Formula, Symmetry, Method, Volume per atom [Å3/atom]
monoclinic AuGaS3, Cc, PET-MAD-S 1.6 (machine-learned potential), 20.8